Simulation summary

Calculations on Tl2Pt2O7 pyrochlore (start: r²SCAN, carriers: both) with G0W0 from r2SCAN, with spin-orbit coupling where it matters, averaged at 300 K, over all directions yield a mean electron mass by G0W0 of 0.48 mₑ and a mean hole mass by G0W0 of 1.45 mₑ.
Calculations on Cu5InSi2Se8 (P1) (start: HSE06, carriers: electrons) with G0W0 from HSE06, with spin-orbit coupling where it matters, averaged at 300 K, over all directions yield a mean electron mass by G0W0 of 0.16 mₑ.